gaseous ReO3, name: rhenium trioxide by CCSD(T)//ωB97X-D3(BJ) => ionisation energy (vertical) 10.97 eV
gaseous Ni(EtCp)2, name: bis(ethylcyclopentadienyl)nickel by r2SCAN-D4//ωB97X-D3(BJ) => ionisation energy (vertical) 6.10 eV, adiabatic ionization energy 5.76 eV
gaseous InMe2(dmp), name: (3-dimethylaminopropyl)dimethylindium (DADI) by B2GP-PLYP-D3(BJ)//ωB97X-D3(BJ) (remark: not checked against measurements) => ionisation energy (vertical) 7.95 eV, adiabatic ionization energy 6.95 eV
gaseous MoH2Cl3, name: trichlorodihydridomolybdenum by ωB97M-V//ωB97X-D3(BJ) (remark: not checked against measurements) => ionisation energy (vertical) 9.14 eV, adiabatic IP (cation undergoes rearrangement) 8.44 eV, EA_adiab 2.70 eV, first VDE of the corresponding monoanion 3.43 eV